Within HSE06-D3(BJ)//r2SCAN+rVV10 with a CCSD(T) cluster correction, the etch step (*O)2SiF2 + CF2(g) → (*O)SiF2-CF2-*O (CF2 inserting into the Si-O back bond) on a-SiO2 with 4.1 F atoms/nm² (site starting with two Si–F bonds (1.56, 1.58 Å) and two Si–O bonds (1.60, 1.61 Å) on one Si, rupture of the 1.61 Å bond, 1.45 nm² per cell) (remark: r2SCAN+rVV10 missed its lab check on barriers; one patch of a glass that a learned potential made; one site of one small amorphous model; the surface is metastable, as it has a lower form) is found to have an activation barrier (from the adsorbed state) of 0.87 eV, a transition-state energy (relative to the separated reactants) of 0.67 eV, a reverse barrier of 1.04 eV and an overall barrier (largest rise from any state to a later one) of 0.87 eV.
A gallium–vacancy defect pair (Ga_{Si}–V_{C}) in 4H-SiC (Si_h–C_k site pair, total magnetization 0 μ_B (q = +1) and 1 μ_B (q = 0)) was studied in r²SCAN (remark: such values missed their lab check), where its emission width at 0 K (electron capture at charge +1) equals 0.35 eV and its emission width at 0 K (hole capture at charge 0) equals 0.38 eV.
Within HSE06 + Boltzmann transport with a constant mean free path, BeCu (space group No. 221) (DFT-r2SCAN optimised crystal structure) (remark: the same calculation in r2SCAN missed its lab check) is found to have an ordinary weak-field Hall coefficient at 295 K (negative if electron-like) of 0.452 ×10⁻¹⁰ m³/C.
A bismuth–silicon defect pair (Bi_{Si}–Si_{i}) in diamond cubic Si (space group No. 227) (q = +1) was studied in r²SCAN (remark: such values missed their lab check; one k-point can split like atoms by about 0.3 eV; the frozen core may make Si's shifts 10 to 20% too large), where its initial-state Si 2p binding-energy shift from the perfect crystal (one atom 4.4 Å from the defect's centre) equals 0.20 eV.
the reaction Ir(Me-amd)(CO)2(g) + 1/2 [AlI3]2(g) → IrAl(s) + CH3NC(CH3)NCH2(g) + 2 CO(g) + 1/2 H2(g) + 3/2 I2(g) (Me-amd: N,N'-dimethylacetamidinate) was studied in RPBE//rev-vdW-DF2 (remark: this method missed its lab check, putting depositions too far uphill), where its electronic reaction energy equals 3.80 eV, its reaction free energy with each gas at 1 bar (200 °C) equals 1.27 eV, its reaction free energy with each gas at 1 bar (300 °C) equals 0.82 eV and its reaction free energy with each gas at 1 bar (400 °C) equals 0.37 eV.
Within one-shot HSE06 on r2SCAN+rVV10 orbitals and geometries, a free-standing β-Ga2O3 (-201) slab (C2/m phase) with 6 cation layers (indexed with a = 12.2 Å, b = 3.0 Å, c = 5.8 Å, (2×1) slab, each surface with 1 adsorbed NH3 per 45 Å²) (remark: not checked against measurements; sensitive to the arrangement of H) is found to have a change in ionisation energy from the bare film (from the bulk band edge, mean of both faces) of -2.93 eV.
Within r2SCAN ΔSCF on r2SCAN+rVV10 geometries, a surface Ru atom (bonded to 9 Ru, and to N of the adsorbate; level with the adsorbate-free surface's top heavy atom; one of 2 alike) beside the adsorbed product of the step SiMe3* → SiMe2* + Me* (earlier: SiMe3(NMe2) dissociates at its bond to NMe2) on Ru(0001) (clean surface) (θ = 0.99 nm⁻²) (remark: its lab check passed, but had no case like this; the product may have lower forms) is found to have a core-level Ru 3d5/2 binding energy (from the Fermi level, calibrated to one measured line) of 279.79 eV, a core-level Ru 3d5/2 binding-energy shift (relative to the substrate's own line) of -0.20 eV, an initial-state part of the Ru 3d5/2 shift (relative to the substrate's own line) of -0.17 eV and a final-state (screening) part of the Ru 3d5/2 shift (relative to the substrate's own line) of -0.03 eV.
Within B3LYP-D4/C-PCM, the first intermediate in the aqueous cleavage of the B-O bond of B(OH)2-OSi(OH)3 (a cluster model of borosilicate glass) by NH3 (3 further explicit waters, etchant at 1 mol/L, associative path; at this point: adduct) is found to have a B-O distance (bond to the leaving group) of 1.450 Å, a B-N distance (new bond) of 1.624 Å and an angle between the new bond and the bond to the leaving group of 107 degrees.
Within transition-state theory on r2SCAN+rVV10, methoxo(methyl)bis(methylcyclopentadienyl)hafnium adsorbed on a full inhibitor layer of (dimethylamino)trimethylsilane (bound by SiMe3(NMe2) → SiC5H14N* + ½ H2; 2.0 per nm²), less one molecule per cell, on bare W(110) slab (1.48 nm² of surface per supercell) (remark: not checked against measurements; with estimated vibrations) is found to have a Arrhenius activation energy of molecular desorption (250 °C) of 2.13 eV, a log10 of the prefactor of molecular desorption in s⁻¹ (250 °C) of 22.1, a log10 of the rate constant of molecular desorption in s⁻¹ (150 °C) of -3.3, a log10 of the rate constant of molecular desorption in s⁻¹ (250 °C) of 1.6 and a log10 of the rate constant of molecular desorption in s⁻¹ (350 °C) of 4.9.
the Σ5 (310)[001] symmetric tilt grain boundary in rock-salt TiC was studied in r²SCAN, where its radius of the largest interstitial hole, to the nearest nucleus equals 2.22 Å.
Within LAK, Bi2PdO4 (space group I4cm) (r2SCAN structure) (remark: it has a gap, or nearly one, in some functional, so may be no metal) is found to have a product ρλ of resistivity and mean free path (constant mean free path, along a) of 102 ×10⁻¹⁶ Ω m², a product ρλ of resistivity and mean free path (constant mean free path, along c) of 71.4 ×10⁻¹⁶ Ω m² and a product ρλ of resistivity and mean free path (constant mean free path, from the conductivity's mean over directions) of 89.2 ×10⁻¹⁶ Ω m².
WCl5 adsorbed on a full inhibitor layer of acetic acid (bound by AcOH + OH* → C2H3O2* + H2O; 5.4 per nm²) on amorphous Al2O3 with 7.2 OH per 100 Å² of surface (1.11 nm² of surface per supercell) was studied in r2SCAN+rVV10 (remark: one patch of a glass that a learned potential made; the reference layer relaxed to a lower form; the slab has a lower form), where its shortest distance from the molecule's W to an inhibitor's O equals 2.05 Å, its height of the precursor's W above the undisturbed layer's top heavy atom equals 0.7 Å and its net Bader charge of the adsorbed molecule equals -0.14 e.
imidazole adsorbed on amorphous Si3N4 with 4.3 NH2 and 4.3 NH per nm² (not dissociated, surface concentration 0.86E14 cm-2) was studied in RPBE-D3//r2SCAN+rVV10 (remark: not checked against measurements; one small patch, and a learned potential made the glass; the surface is metastable, as it has a lower form), where its adsorption energy (negative if bound) equals -0.97 eV.
Within r²SCAN, the I3 (T2) fault on the (0001) plane of BN (space group No. 186) (repeat distance 50 Å) (remark: not checked against measurements; a shift away from the gap comes only from the repetition) is found to have a calculated band gap narrowing of -0.048 eV, a valence band edge relative to the perfect crystal's of -0.001 eV and a conduction band edge relative to the perfect crystal's of 0.047 eV.
Within r2SCAN+rVV10 with HSE06 band edges, P on S's site in 2H-MoS2 (space group P63/mmc) (remark: this method missed its lab check) is found to have a highest stable charge of 0.00 e and a lowest stable charge of -1 e.
Tetrakis(dimethylamido)hafnium adsorbed on a full inhibitor layer of butanethiol (bound by BuSH + OH* → C4H9S* + H2O; 3.3 per nm²) on amorphous HfO2 with 6.7 OH per 100 Å² of surface (10 Pa gas pressure, 1.19 nm² cell) was studied in transition-state theory on rev-vdW-DF2//r2SCAN+rVV10 (remark: not checked against measurements; one patch of a glass that a learned potential made; with estimated vibrations), where its log10 of the equilibrium fractional coverage by the intact molecule, ignoring reactions (250 °C) equals -8.7.